{"compound": "LiMn2SbO6", "space_group": "R3", "method": "r2SCAN+U", "electron DOS effective mass [m_0]": 4.8, "effective density of states at the conduction band edge at 300 K [per cm³]": 2.7e+20, "separation between the lowest conduction band and the next one of the same spin [eV]": 0.26, "energy offset to the CBM of the other spin channel [eV]": 1.01, "valence-band hole effective mass [m_0]": 1.5, "hole DOS mass m_dh [m_0]": 2.5}
{"compound": "AgMoSbO6", "space_group": "P-31c", "method": "r²SCAN", "electron DOS effective mass [m_0]": 1.1, "effective density of states at the conduction band edge at 300 K [per cm³]": 3e+19, "E_CB2 − E_CB1 [eV]": 0.00, "valence-band hole effective mass [m_0]": 1.7, "hole DOS mass m_dh [m_0]": 3.4, "effective density of states in the valence band at 300 K [per cm³]": 1.6e+20}